Calculated properties

formula & space group & theory & result \\
\hline
tetragonal HfMg₁₄Ca & P4/mmm, no. 123 & r2SCAN & Fermi-level density of states g(EF) in the presence of SOC 0.47 per eV per atom; spin-orbit-corrected cohesive energy E_coh 1.96 eV/atom \\
orthorhombic NiTa₂As & Amm2, no. 38 & r2SCAN & Fermi-level density of states g(EF) in the presence of SOC 0.43 per eV per atom \\
tetragonal CuPd₄Ca₂Sb₃ & P-4m2, no. 115 & r2SCAN & Fermi-level density of states g(EF) in the presence of SOC 0.44 per eV per atom \\
monoclinic AlPt₂La₂ & C2/c, no. 15 & r2SCAN & Fermi-level density of states g(EF) in the presence of SOC 0.66 per eV per atom; spin-orbit-corrected cohesive energy E_coh 5.43 eV/atom \\